Simulation summary

At the HSE06 level, a (010)-oriented Pb4 Se4 Sn1 Te1 surface in Cm, monoclinic (4.3 Å thick layer) shows an electron affinity χ of 3.12 eV. At the PBEsol level, a (100)-oriented Cd1 Cl4 K2 surface in C2/m, monoclinic (17.2 Å thick layer) shows an electron affinity χ of 2.32 eV. According to r2SCAN, V_Nb^0 in a sheet of In1 Nb1 O3 (30 atoms per supercell) (remark: doubtful) has an electron affinity χ of 4.53 eV. At the HSE06 level, the (110) surface of Ga2SiS in I-42d (7.8 Å film) shows an electron affinity χ of 3.77 eV. At the HSEsol level, a (110)-oriented Ge4 Mo1 Ti1 surface in F222, orthorhombic (8.5 Å thick layer) shows an electron affinity χ of 4.17 eV. At the rVV10 level, an atomically thin sheet of In6 S2 Se3 Te1 in Cm, monoclinic (number of layers: 2) (remark: doubtful) shows an electron affinity χ of 4.83 eV. According to HSEsol, a (100)-oriented Mg1 Se5 Zn4 surface in I-4, tetragonal (13.5 Å thick layer) has an electron affinity χ of 4.34 eV. According to BLYP, a (010)-oriented F1 H2 O1 Rb1 surface in Pnma, orthorhombic (4.1 Å thick layer) (remark: doubtful: the cells may differ in a second way, such as a distortion that only some of them made, so their differences needn't come from the stated change) has an electron affinity χ of 1.32 eV. At the r²SCAN+D4 level, a (010)-oriented Ba2 Br2 Hg1 O2 surface in C2/m, monoclinic (8.5 Å thick layer) shows an electron affinity χ of 1.73 eV. At the r²SCAN+D3(BJ)-ATM level, a (100)-oriented Al1 O3 V1 surface in P21/m, monoclinic (9.8 Å thick layer) (remark: not the ground state) shows an electron affinity χ of 4.09 eV. According to r2SCAN, the (110) surface of Sn2Zr3Se8 in C2/m (13.3 Å film) has an electron affinity χ of 4.51 eV. According to HSE12s, the (100) surface of Cu2GeSeTe2 in Imm2 (4.2 Å film) (remark: doubtful: this k-mesh is coarse for a metal) has an electron affinity χ of 3.86 eV. At the HSE06 level, the (100) surface of RbK4F5 in C2/m (11.0 Å film) shows an electron affinity χ of 1.13 eV. At the r²SCAN+D3(BJ)-ATM level, an atomically thin sheet of P1 S1 Y1 Zn1 shows an electron affinity χ of 5.01 eV. According to LDA, a (001)-oriented As2 Cd1 Ge1 Rb1 surface in P-1, triclinic (12.2 Å thick layer) has an electron affinity χ of 3.30 eV. At the LDA level, a (100)-oriented As5 Ga6 P1 surface in C2, monoclinic (17.9 Å thick layer) shows an electron affinity χ of 4.17 eV. At the HISS level, a (001)-oriented F6 Ga1 Y1 surface in Fm-3m, cubic (16.2 Å thick layer) shows an electron affinity χ of 2.79 eV. According to HISS, a (001)-oriented Nb1 O4 V1 surface in I41/a, tetragonal (7.6 Å thick layer) has an electron affinity χ of 4.00 eV. At the optB86b-vdW level, the (110) surface of In2SnBr2I2 in C2/m (12.4 Å film) shows an electron affinity χ of 3.83 eV. At the HSE06 level, a (11-20)-oriented Ge1 Se3 Sn2 surface in P3m1, trigonal (8.2 Å thick layer) shows an electron affinity χ of 3.70 eV. According to r²SCAN+D3(BJ), an atomically thin sheet of α-zirconium diiodide (number of layers: 2) has an electron affinity χ of 3.78 eV. According to PBEsol+D3, an atomically thin sheet of Al1 In1 S2 Se1 in Cmc21, orthorhombic (number of layers: 2) has an electron affinity χ of 4.69 eV. At the HSEsol level, a (010)-oriented Be1 Hg4 Te5 surface in Cm, monoclinic (6.7 Å thick layer) shows an electron affinity χ of 3.88 eV. According to HISS, the (100) surface of AgCuF3 in Pnma (11.1 Å film) (remark: doubtful) has an electron affinity χ of 4.20 eV. According to HSE06, a (110)-oriented Li1 Pb1 Rh1 Zr1 surface in F-43m, cubic (11.5 Å thick layer) has an electron affinity χ of 3.05 eV. At the HSE06 level, a sheet of GeBi2S2Te2 in R3m (1 layer) (remark: doubtful) shows an electron affinity χ of 3.89 eV. At the r2SCAN level, the (100) surface of Cs2CuBrCl6 in I4/mmm (15.0 Å film) shows an electron affinity χ of 6.13 eV. According to HISS+SOC, the (010) surface of Ag2HgSiSe3Te in Cm (8.3 Å film) has an electron affinity χ of 4.10 eV. According to mBEEF, a (100)-oriented Mg1 S2 Zn1 surface in Pnma, orthorhombic (9.4 Å thick layer) has an electron affinity χ of 3.23 eV. According to HSE06, a (100)-oriented Cd5 O1 S4 surface in I-4m2, tetragonal (8.1 Å thick layer) (remark: doubtful: the cells may differ in a second way, such as a distortion that only some of them made, so their differences needn't come from the stated change) has an electron affinity χ of 4.21 eV. At the LDA level, an atomically thin sheet of Hf1 O6 Si1 Sn2 in R3, rhombohedral (number of layers: 2) (remark: doubtful) shows an electron affinity χ of 2.68 eV. According to BEEF-vdW, a (110)-oriented H1 Ho1 O1 surface in F-43m, cubic (3.7 Å thick layer) has an electron affinity χ of 3.95 eV.